Computed values

According to r2SCAN, CoAl in Pm-3m (in biaxial tension in (110), equal strains in the plane, free along its normal) (remark: run without spin, though a magnetic state lies lower at the highest stress) has a Co–Co distance for the most elongated neighbor pair under 10% biaxial strain of 3.102 Å, a Co–Co distance for the most elongated neighbor pair under 12% biaxial strain of 3.158 Å, a Co–Co distance for the most elongated neighbor pair under 13.1% biaxial strain of 3.189 Å, a Co–Co distance for the most elongated neighbor pair under 14% biaxial strain of 3.215 Å, a Co–Co distance for the most elongated neighbor pair under 15% biaxial strain of 3.243 Å and a Co–Co distance for the most elongated neighbor pair under 16% biaxial strain of 3.271 Å.
At the PBEsol level, Co in P6₃/mmc (under a constant hydrostatic pressure of 8 GPa, in tension along [0001], other stresses relaxed, stress and strain counted from the hydrostatic state) (remark: past the first instability in PBEsol) shows a length of the most stretched Co–Co bond at 27.5% tensile strain of 2.848 Å, a length of the most stretched Co–Co bond at 30% tensile strain of 2.890 Å, a length of the most stretched Co–Co bond at 32.5% tensile strain of 2.932 Å, a length of the most stretched Co–Co bond at 35% tensile strain of 2.975 Å and a length of the most stretched Co–Co bond at 37.5% tensile strain of 3.018 Å.